Calculated properties

With r²SCAN+rVV10, we obtain for a film of tetragonal MoO2(001) on PbSe(100) (remark: this method failed a lab check: work of separation) a work of separation of 0.70 J/m^2.
Calculations on Pbcn W2C(111) on Pm-3m TiRu(100) with r²SCAN+rVV10 yield a work of separation of 5.03 J/m^2, a minimum distance across the interface d_min of 2.22 Å and a work function of W2C minus that of TiRu of 0.57 eV.
With r²SCAN+rVV10, we obtain for a film of TaSi2(0001) on CuAl2(110) a work of separation of 3.50 J/m^2, a minimum distance across the interface d_min of 2.46 Å and a work function of TaSi2 minus that of CuAl2 of -0.12 eV.
With r²SCAN+rVV10, we obtain for a film of PtSi(100) on W2C(101) a work of separation of 4.23 J/m^2, a minimum distance across the interface d_min of 2.50 Å and a work function of PtSi minus that of W2C of 0.85 eV.